DFT results

DFT (r2SCAN) gives neutral Cs_Rb in CsRbCa2Bi2 (space group P4mm, #99) (24-atom simulation cell) a mean outward displacement of first-shell atoms from the defect site of 0.008 Å and a maximum host-atom displacement of 0.048 Å.
DFT (r2SCAN) gives neutral Ge_Sn in SnSi3CGe3 (space group Pmm2, #25) (32-atom simulation cell) a mean outward displacement of first-shell atoms from the defect site of -0.135 Å and a maximum host-atom displacement of 0.136 Å.
DFT (r2SCAN) predicts that neutral Vac_Ag in Ti3AgCu4 (space group Pmm2, #25) (32-atom simulation cell) has a mean outward displacement of first-shell atoms from the defect site of -0.051 Å and a maximum host-atom displacement of 0.170 Å.
DFT (r2SCAN) predicts that neutral Vac_Au in Ba2PdAuAl4 (space group Amm2, #38) (32-atom simulation cell) has a mean outward displacement of first-shell atoms from the defect site of -0.016 Å and a maximum host-atom displacement of 0.215 Å.
DFT (r2SCAN) gives a neutral Te-on-Cd antisite (next to 4 Se) in CdHgSeTe (space group P3m1) (32-atom cell) a mean outward displacement of first-shell atoms from the defect site of 0.146 Å and a maximum host-atom displacement of 0.503 Å.
DFT (PBEsol) gives a neutral Te vacancy (site 5 of 8) in CdZnTe2 (space group R3m) (48-atom cell) a mean outward displacement of first-shell atoms from the defect site of -0.669 Å and a maximum host-atom displacement of 0.971 Å.
DFT (r2SCAN) predicts that neutral Vac_Mg (next to 3 Se and 1 Te) in Mg2Cd4Se3Te3 (space group Cm, #8) (36-atom simulation cell) has a mean outward displacement of first-shell atoms from the defect site of -0.044 Å and a maximum host-atom displacement of 0.187 Å.
DFT (PBEsol) predicts that neutral Ni_Mn (next to 4 Mn, 4 Ni and 4 Pt) in Mn3Fe3Pt2Ni4 (space group P2/m, #10) (36-atom simulation cell) has a mean outward displacement of first-shell atoms from the defect site of -0.012 Å and a maximum host-atom displacement of 0.064 Å.
DFT (r2SCAN) predicts that a neutral Li-on-Ti antisite (site 3 of 3) in LiTi3O6 (space group R3) (40-atom cell) has a mean outward displacement of first-shell atoms from the defect site of 0.110 Å and a maximum host-atom displacement of 0.214 Å.
DFT (r2SCAN) gives a neutral N vacancy (next to 1 In and 5 Sc) in YSc4InN6 (space group Pm) (24-atom cell) a mean outward displacement of first-shell atoms from the defect site of 0.051 Å and a maximum host-atom displacement of 0.250 Å.
DFT (r2SCAN) gives neutral Ga_Mn in CuMn4GaSe8 (space group I-4m2, #119) (28-atom simulation cell) a mean outward displacement of first-shell atoms from the defect site of 0.006 Å and a maximum host-atom displacement of 0.022 Å.
DFT (r2SCAN) predicts that a neutral Zr vacancy (site 2 of 4) in HfZr4TiN6 (space group P3m1) (36-atom cell) has a mean outward displacement of first-shell atoms from the defect site of 0.088 Å and a maximum host-atom displacement of 0.093 Å.
DFT (r2SCAN) predicts that a neutral Si vacancy (site 4 of 5) in Ge9Si5 (space group Cm) (42-atom cell) has a mean outward displacement of first-shell atoms from the defect site of -0.150 Å and a maximum host-atom displacement of 0.223 Å.
r2SCAN+rVV10 predicts that neutral Vac_Se (site 2 of 2) in Pt3S2Se2Te2 (space group P3m1, #156) (36-atom simulation cell) has a mean outward displacement of first-shell atoms from the defect site of -0.024 Å and a maximum host-atom displacement of 0.146 Å.
DFT (r2SCAN) gives neutral Vac_Mg (site 1 of 3) in Mg2ZrPt3 (space group P-3m1, #164) (36-atom simulation cell) a mean outward displacement of first-shell atoms from the defect site of -0.170 Å and a maximum host-atom displacement of 0.245 Å.
DFT (r2SCAN) gives a neutral O vacancy (site 2 of 8) in Mg5Zn3O8 (space group Pm) (32-atom cell) a mean outward displacement of first-shell atoms from the defect site of -0.038 Å and a maximum host-atom displacement of 0.162 Å.
DFT (PBEsol) gives a neutral Fe-on-Nb antisite in ZrNb2Fe9 (space group R-3m) (36-atom cell) a mean outward displacement of first-shell atoms from the defect site of -0.033 Å and a maximum host-atom displacement of 0.095 Å.
DFT (PBEsol) gives neutral Vac_Ni (site 2 of 5) in TaMnNi14 (space group P4/mmm, #123) (32-atom simulation cell) a mean outward displacement of first-shell atoms from the defect site of -0.021 Å and a maximum host-atom displacement of 0.047 Å.
DFT (r2SCAN) gives neutral Vac_P in Cs2PtP2 (space group Cmcm, #63) (30-atom simulation cell) a mean outward displacement of first-shell atoms from the defect site of -0.347 Å and a maximum host-atom displacement of 1.073 Å.
DFT (r2SCAN) predicts that neutral Vac_Cu (site 3 of 4) in Au5Cu7 (space group C2/m, #12) (36-atom simulation cell) has a mean outward displacement of first-shell atoms from the defect site of -0.017 Å and a maximum host-atom displacement of 0.124 Å.
DFT (r2SCAN) gives neutral Cu_Mg (next to 5 Cu and 3 Ir) in Mg3IrCu2 (space group P-3m1, #164) (48-atom simulation cell) a mean outward displacement of first-shell atoms from the defect site of -0.132 Å and a maximum host-atom displacement of 0.331 Å.
DFT (r2SCAN) gives neutral Al_Cu (next to 8 Al and 4 Pt) in Pt3Cu2Al3 (space group P4mm, #99) (32-atom simulation cell) a mean outward displacement of first-shell atoms from the defect site of 0.024 Å and a maximum host-atom displacement of 0.085 Å.
DFT (r2SCAN) gives neutral Vac_Cd (site 4 of 6) in ordered CdSe0.5Te0.5 (space group Pm, #6) (24-atom simulation cell) a mean outward displacement of first-shell atoms from the defect site of -0.135 Å and a maximum host-atom displacement of 0.264 Å.
DFT (r2SCAN) gives a neutral Rb vacancy in Rb2NaRhBr6 (space group P-3m1) (30-atom cell) a mean outward displacement of first-shell atoms from the defect site of 0.057 Å and a maximum host-atom displacement of 0.091 Å.
DFT (r2SCAN) predicts that neutral Vac_B in Tl3BO3 (space group P63/m, #176) (28-atom simulation cell) has a mean outward displacement of first-shell atoms from the defect site of 0.528 Å and a maximum host-atom displacement of 1.011 Å.
DFT (r2SCAN) predicts that neutral Vac_Ag in Ta2AgAl3 (space group P63/mmc, #194) (36-atom simulation cell) has a mean outward displacement of first-shell atoms from the defect site of -0.210 Å and a maximum host-atom displacement of 0.232 Å.
DFT (r2SCAN) gives neutral Au_Zn in NiAu2Zn (space group P4/mmm, #123) (32-atom simulation cell) a mean outward displacement of first-shell atoms from the defect site of 0.044 Å and a maximum host-atom displacement of 0.072 Å.
DFT (r2SCAN) predicts that neutral Vac_Zn (site 2 of 2) in CdZn2Te3 (space group C2221, #20) (24-atom simulation cell) has a mean outward displacement of first-shell atoms from the defect site of -0.096 Å and a maximum host-atom displacement of 0.125 Å.
hybrid DFT (HSE06) gives neutral Vac_Br in CsO4Br (space group I41/amd, #141) (24-atom simulation cell) a mean outward displacement of first-shell atoms from the defect site of -0.472 Å and a maximum host-atom displacement of 0.899 Å.
DFT (r2SCAN) predicts that neutral Y_Rh (9-fold site) in Y3Rh4In7 (space group P-1, #2) (28-atom simulation cell) has a mean outward displacement of first-shell atoms from the defect site of 0.193 Å and a maximum host-atom displacement of 0.759 Å.
r2SCAN+rVV10 gives a neutral Te vacancy (site 2 of 4) in Ge4Sb2Te7 (space group R-3m) (52-atom cell) a mean outward displacement of first-shell atoms from the defect site of -0.216 Å and a maximum host-atom displacement of 0.236 Å.
hybrid DFT (HSE06) predicts that a neutral V-on-Li antisite in Li2BaMnV2O8 (space group P-3) (42-atom cell) has a mean outward displacement of first-shell atoms from the defect site of -0.073 Å and a maximum host-atom displacement of 0.102 Å.